Simulation summary

TaTi<sub>3</sub>Au<sub>2</sub> [Amm2] was studied in DFT-r2SCAN, where its theoretical E<sub>gap</sub> equals 0.00 eV.
Within evGW@r2SCAN, Cu3AgCl4 [I-42m] (+1.6% biaxial strain in the (001) plane, other dimensions held) is found to have a theoretical minimum direct band gap of 2.242 eV.
W<sub>3</sub>MoS<sub>3</sub>Se<sub>5</sub> [P3m1] (pressure: 1.5 GPa) was studied in HSE06+D3(BJ) (remark: without LO-TO splitting), where its maximum zone-center phonon frequency (no LO-TO splitting) equals 449 cm-1.
La<sub>3</sub>SbTe<sub>2</sub> [Immm] was studied in DFT-PBEsol (remark: without LO-TO splitting), where its maximum zone-center phonon frequency (no LO-TO splitting) equals 155 cm-1.
Sb<sub>8</sub>Te<sub>5</sub>S<sub>7</sub> [Pm] was studied in PET-OMat-S+D3(BJ) (machine-learned potential), where its formation energy from the elements equals -0.22 eV atom⁻¹.
Within DFT-r2SCAN, ZrAuCuAl [F-43m] (constrained to the ZrNiCuAl lattice) is found to have a theoretical E<sub>gap</sub> of 0.00 eV.
Be<sub>2</sub>Si<sub>2</sub>P<sub>3</sub>Bi [C2] was studied in PET-OMat-S (machine-learned potential), where its lowest q = 0 optical phonon frequency ν<sub>opt</sub> (minus sign if imaginary) equals 117.6 cm-1.
Within DFT-PBEsol, NaRb<sub>2</sub>TeF [P4/mmm] is found to have an orientationally averaged effective hole mass (harmonic average) of 0.510 m0, a polycrystalline shear modulus in the Voigt-Reuss-Hill approximation of 12.28 GPa, an aggregate Young's modulus Y (VRH) of 31.18 GPa, a stiffness matrix element C11 of 49.55 GPa and a stiffness matrix element C12 of 3.84 GPa.
NiCN2 [R-3m] (-3% biaxial strain in the (0001) plane) was studied in r2SCAN+rVV10, where its largest local spin magnetic moment μ<sub>spin</sub> equals 1.478 μB, its E<sub>strained</sub> − E<sub>unstrained</sub> equals 12.06 meV atom⁻¹ and its ⟨σ<sub>∥</sub>⟩ (tension positive) equals -6.931 GPa.
chalcopyrite AGSe [I-42d] (+0.8% [110] uniaxial strain) was studied in GLLB-SC, where its theoretical E<sub>gap</sub> equals 1.11 eV. In experiments on unstrained AgGaSe2 (I-42d), the band gap is 1.83 eV.
Within r2SCAN+rVV10, MgFe<sub>2</sub>O<sub>3</sub> [C2/m] (pressure: 3 GPa) (remark: not the ground state) is found to have a largest local spin magnetic moment μ<sub>spin</sub> of 3.479 μB.
Within DFT-r2SCAN, Sc<sub>3</sub>ZnC [Pm-3m] is found to have a cell volume per atom of 18.2 Å³/atom.